Computed values

ωB97M(2)//PBE0-D3(BJ) gives the gas-phase reaction Ga(OAc) → Ga + OAc (remark: not checked against measurements) a ΔH_diss(298 K) of the bond of 460.2 kJ/mol.

rev-vdW-DF2 gives the reaction CNH2* → CNH* + H* on Si-terminated ZrSi2(021) (axes c < a < b) (remark: not checked against measurements) a reaction energy at infinite separation of the adsorbed species of -0.27 eV.

PBEsol on HSE06 geometries gives a vacancy of C next to a vacancy of Si in 4H-SiC (space group P63mc) (4H polytype, charge 0, spin 1, on the hexagonal site of Si and the quasi-cubic site of C, about Cs symmetry, nucleus: Si with 4 C at 1.83 to 1.91 Å, 1.83 Å from the atom with the most spin, mean of 2 alike, the 3rd highest in isotropic coupling's size of 3 such) (remark: the ground state is unsure) an integrated spin magnetization in the atom's Voronoi volume of 0.016 electrons.

DFT-r2SCAN gives NiAl (CsCl prototype), Σ5 (310)[001] symmetric tilt GB, Ti on Al site (substituting for Al 1.9 Å from the boundary plane, one solute atom per 0.78 nm²) (remark: not checked against measurements) a segregation energy relative to a substitutional site in bulk NiAl (negative = favorable segregation) of -0.29 eV.

scalar-relativistic PBE0 predicts that a single gas-phase pair of neutral B and Ni atoms (lowest electronic state found, classical scattering by the repulsive part of the potential, by centre-of-mass energy) (remark: not checked against measurements) has a MTCS at 100 eV of 1.71 Å², a MTCS at 300 eV of 0.993 Å², a MTCS at 1000 eV of 0.444 Å² and a MTCS at 3000 eV of 0.180 Å².

PBE0-D3(BJ) on r2SCAN+rVV10 geometries predicts that the reaction Si-C + NH3 → Si-NH2 + H-C of one molecule with one Si-C bond in hydrogenated amorphous silicon carbide (SiC:H) with 42% H (modelled as Si40C44H60) (at one 1.88 Å bond picked as typical, with the attacked Si bonded to 4 C, and the leaving C to 2 H and 2 Si at angles of 107°, 108° and 111° to the bond) (remark: not checked against measurements; the glass is a bond-switching model) has an encounter complex energy relative to the infinitely separated molecule and glass of -0.37 eV.

r2SCAN with HSE06 band edges gives a S-on-N substitution (S_N) in ScAl7N8 (space group Cm) (an ordered alloy, on the 2a site with 4 Al neighbours at a mean 1.94 Å) (remark: a further charge may be stable; this method missed its lab check) a highest stable charge q of 1 e and a lower limit of the stable charge states of 0.00 e.

transition-state theory on r2SCAN+rVV10 gives the reaction [C4H9S]* + Ru(chd)(CO)3 → [C4H9S]Ru(chd)(CO)2* + CO (Ru(chd)(CO)3 = tricarbonyl(1,3-cyclohexadiene)ruthenium) at a full inhibitor layer of butanethiol (bound by BuSH → C4H9S* + ½ H2; 5.6 per nm²) on clean TiN(100) surface (1.78 nm² cell, gas at 10 Pa) (remark: not checked against measurements; from a constrained structure, not a true saddle; its electronic state is in doubt; the reference layer relaxed to a lower form; with estimated vibrations) a log10(A / s⁻¹) for the reaction from the adsorbed state at 250 °C of 11.3 and a log10 of the forward rate constant from the adsorbed state (s⁻¹) at 250 °C of -41.8.

LAK on r2SCAN geometries predicts that an O atom (bonded to 1 In, 1 Ga and 1 Zn; to 1 Ga and 2 Zn without the defect; 2.87 Å from the defect) at an O vacancy (charge +2; the missing O was bonded to 2 In and 2 Zn; nearest metals In at 2.0 Å, In at 2.2 Å, Zn at 2.7 Å, Zn at 3.2 Å and Zn at 3.7 Å) in amorphous InGaZnO_x (In/Ga/Zn molar ratio 1/3/2) (remark: such values missed their lab check; a learned potential made the glass) has an oxygen-17 quadrupolar coupling C_Q of 4.65 MHz.

r2SCAN ΔSCF on r2SCAN+rVV10 geometries predicts that an O atom (bonded to C; O-C 1.18 Å) of intact adsorbed Co(CO)3(NO) on clean Si(100)-p(2×2) with buckled dimers (coverage 0.85 per nm²) (remark: its lab check passed, but had no case like this; less sure, as electrons probably drifted into a level that the hole pulls down) has an E_B(O 1s) (adsorbate-free surface E_vac = 0, calibrated to one experimental line) of 536.74 eV.

HSE06 on r2SCAN geometries gives an O atom (neighbours Zn at 1.97 Å (which has 3 O), Zn at 2.06 Å (4 O), In at 2.13 Å (5 O), In at 2.28 Å (5 O); 5.88 Å from the defect) at an O vacancy (charge +1; the missing O was bonded to 2 In, 1 Ga and 1 Zn; nearest metals Ga at 1.9 Å, Zn at 2.4 Å, In at 2.7 Å, In at 2.8 Å and Zn at 3.4 Å) in InGaZnO4 in a low-density amorphous state at 4.75 g/cm³ (remark: not checked against measurements; a learned potential made the glass; this form is never the stable one in HSE06) a Fermi contact coupling A_iso of ¹⁷O of -53.0 MHz, a smallest-magnitude principal value of the ¹⁷O hyperfine tensor of -38.8 MHz, a ¹⁷O HFC tensor principal value of intermediate magnitude of -39.0 MHz and a ¹⁷O hyperfine coupling A_zz (largest-magnitude principal value) of -81.3 MHz.

scalar-relativistic PBE0 gives a single gas-phase pair of neutral Br and Rh atoms (lowest electronic state found, relative to the separate atoms) (remark: not checked against measurements) an interaction energy at a separation of 1.5 Å of 14.78 eV, an interaction energy at a separation of 1.6 Å of 7.987 eV, an interaction energy at a separation of 1.8 Å of 0.849 eV, an interaction energy at a separation of 2 Å of -1.947 eV and an interaction energy at a separation of 2.2 Å of -2.986 eV.

LAK on r2SCAN geometries predicts that an O atom (bonded to 3 Ga; 1.55 Å from the defect) at interstitial H (charge +1; as a hydroxyl; nearest metals In at 2.4 Å, Ga at 2.5 Å, Ga at 2.6 Å, Ga at 2.8 Å and Ga at 3.0 Å) in amorphous InGaZnO_x (In/Ga/Zn molar ratio 1/4/1) (remark: such values missed their lab check; a learned potential made the glass) has an oxygen-17 quadrupolar coupling C_Q of -3.37 MHz.

HSE06 ΔSCF on r2SCAN geometries gives an O atom (neighbours Ga at 1.95 Å (which has 5 O), In at 2.05 Å (5 O), In at 2.15 Å (6 O), In at 2.35 Å (4 O); 2.9 Å from the defect) at an O vacancy (charge 0; the missing O was bonded to 3 In and 1 Zn; nearest metals Zn at 1.6 Å, In at 1.9 Å, In at 2.5 Å, In at 2.9 Å and In at 3.1 Å) in amorphous In-Ga-Zn oxide (In:Ga:Zn = 3:1:2) (remark: not checked against measurements; a learned potential made the glass; it may ionize in a larger cell) an O 1s core-level binding energy shift relative to the O average in the defect-free film of -0.04 eV.

r2SCAN+rVV10//rev-vdW-DF2 gives cyclo[C(CC)CCC(CH2)CHCH]* + O* → cyclo[C(CC)CCC(CH)CHCH]* + OH* on Ru(10-15) (remark: the same calculation in rev-vdW-DF2 missed its lab check) a barrier height from the separately adsorbed reactants of 2.10 eV.

DFT-PBEsol gives randomly placed interstitial N atoms in Ti (space group P63/mmc) (6.2 per 100 lattice sites) a typical N–N nearest-neighbor distance of 3.36 angstrom, a typical separation of N from its nearest Ti neighbour of 2.04 angstrom and a typical Ti–Ti nearest-neighbor distance of 2.83 angstrom.